Calculated properties

Within DFT (PBEsol), Ga<sub>4</sub>Al<sub>2</sub>P<sub>3</sub>Sb<sub>3</sub> [Pm] (in the unit cell of Ga<sub>4</sub>Al<sub>2</sub>P<sub>3</sub>As<sub>3</sub>) is found to have an average distance from each atom to its closest neighbor of 2.338 Å and a mean distance between the antimony site and the 4 closest atoms of 2.504 Å.
boron nitride (BN) [P-6m2] ((0001) plane strained biaxially by +4.5%, remaining dimensions unchanged) was studied in r2SCAN+rVV10, where its average distance from each atom to its closest neighbor equals 1.510 Å, its smallest first-neighbour distance of nitrogen equals 1.510 Å and its maximum first-shell N–neighbour separation r<sub>max</sub> equals 1.510 Å.